Simulation summary

Compound & Symmetry & Case & Theory & Remark & Surface formation energy [J m-2] \\
\hline
(001) sodium copper trifluoride surface & Pnma & 8.1-Å-thick slab & PBEsol+U & doubtful: it includes the strain energy of another functional's geometry & 0.4 \\
MnPdS2 (manganese palladium sulfide) & R-3m & (10-10) slab, 4.5-Å-thick slab & vdW-DF-C09 & doubtful: it includes the strain energy of another functional's geometry & 1.2 \\
Ti2Ag & I4/mmm & (100) surface, 4.4 Å film & BEEF-vdW & doubtful: it includes the strain energy of another functional's geometry & 1.8 \\
(11-20) ordered MgSe0.5Te0.5 surface & R3m & 6.6-Å-thick slab & PET-OMat-S (machine-learned potential) & - & 0.4 \\
Sc2FeSi2 (scandium iron silicide) & C2/m & (010) slab, 5.9-Å-thick slab & hybrid DFT (HSE06) & doubtful: it includes the strain energy of another functional's geometry & 1.5 \\
MgPbSnSe3 & P3m1 & (11-20) surface, 4.1 Å film & hybrid DFT (HSE06) & - & 0.1 \\
TiVMoCo intermetallic & F-43m & (110) slab, 4.2-Å-thick slab & HISS & doubtful: it includes the strain energy of another functional's geometry & 2.8 \\
NbW2Mo3 & Cmmm & (010) surface, 19.0 Å film & hybrid DFT (HSE06) & doubtful: it includes the strain energy of another functional's geometry & 4.5 \\
AuPb3 intermetallic & I-42m & (101) slab, 8.0-Å-thick slab & MS-B86bl & doubtful: it includes the strain energy of another functional's geometry & 0.3 \\
GaNbO4 & Pnc2 & (010) surface, 4.7 Å film & optPBE-vdW & doubtful: it includes the strain energy of another functional's geometry & 1.0 \\
Ti2Nb5Mo & I4/mmm & (100) surface, 4.6 Å film & SOGGA & doubtful: it includes the strain energy of another functional's geometry & 2.4 \\
FePd2Cu intermetallic & I4/mmm & (100) slab, 7.8-Å-thick slab & DFT (r2SCAN) & - & 1.9 \\
GdCoSi3 (gadolinium cobalt silicide) & I4mm & (100) slab, 8.1-Å-thick slab & BEEF-vdW & doubtful: it includes the strain energy of another functional's geometry & 1.3 \\
Ti2WCu4Al intermetallic & P2_1/m & (010) slab, 8.4-Å-thick slab & DFT (r2SCAN) & - & 2.1 \\
TiCu4 & Pnma & (100) surface, 4.5 Å film & HISS & doubtful: it includes the strain energy of another functional's geometry & 1.6 \\
TaIr5 & Cmmm & (100) surface, 5.8 Å film & DFT (r2SCAN) & - & 3.4 \\
(110) Nowotny–Juza lithium zinc arsenide surface & - & 8.3-Å-thick slab & r2SCAN+D3(BJ) & - & 0.8 \\
Cr5Al intermetallic & Cmmm & (010) slab, 12.1-Å-thick slab & DFT (PBEsol) & doubtful & 3.4 \\
(11-20) WTiSi2C4 surface & P3m1 & 7.9-Å-thick slab & DFT (r2SCAN) & - & 2.2 \\
CaRhPtGa2 intermetallic & P4/nmm & (100) slab, 8.5-Å-thick slab & r2SCAN+rVV10 & doubtful: it includes the strain energy of another functional's geometry & 1.5 \\
CsHgBiF6 (cesium mercury bismuth fluoride) & P312 & (11-20) slab, 9.4-Å-thick slab & DFT (LDA) & doubtful: it includes the strain energy of another functional's geometry & 0.4 \\
Hf2Au3Cu & P4mm & (110) surface, 4.9 Å film & HISS & doubtful: it includes the strain energy of another functional's geometry & 1.3 \\
(010) Sc6GeTe5 surface & C2/m & 12.2-Å-thick slab & DFT (PBEsol) & - & 0.7 \\
MgHf3N & Cmcm & (110) surface, 12.5 Å film & BEEF-vdW & doubtful: it includes the strain energy of another functional's geometry & 2.1 \\